DFT results

compound & space group & case & functional & remark & result \\
\hline
rhombohedral Ti$_3$VC$_3$N & R3m, No. 160 & - & rMS-RPBEl & doubtful: it includes the strain energy of another functional's geometry & E$_f$ -1.00 eV per atom \\
L12 TiRh$_3$ & - & uniaxial [001] strain of +3%, laterally clamped & rMS-RPBEl & - & average DOS within approximately ±0.2 eV of the Fermi level 0.893 states/eV per atom; mean carrier speed at the Fermi energy 4.033 10⁵ m/s; strain energy per atom 13.11 meV atom⁻¹; axial stress under uniaxial loading (tensile positive) 10.58 GPa \\
orthorhombic Cd$_4$S$_3$Te & Pmn2$_1$, No. 31 & - & r2SCAN+D4 & - & atomic volume 27.3 Å³ per atom \\
half-Heusler MgPtSb & F-43m & - & DFT (LDA) & - & lowest ω$_{opt}$(Γ) (< 0 if imaginary) 138.2 1/cm \\